* Hf5FeRu4 intermetallic [P4/mmm, no. 123]: DFT (r2SCAN) average Bader charge of Hf 1.52 e, average Bader charge of Fe -1.24 e, average Bader charge of Ru -1.59 e